First-principles data

* amorphous InGaZnO4 (cooled at 3 K/ps), O atom (bonded to 2 Ga and 1 Zn; to 1 In, 2 Ga and 1 Zn without the defect; 2.46 Å from the defect) at an O vacancy (charge 0; the missing O was bonded to 2 Ga and 2 Zn; nearest metals Ga at 1.5 Å, Zn at 1.8 Å, Zn at 1.9 Å, Ga at 2.4 Å and Zn at 3.5 Å): HSE06 on r²SCAN geometries (remark: such values missed their lab check; a learned potential made the glass) ¹⁷O C_Q 5.00 MHz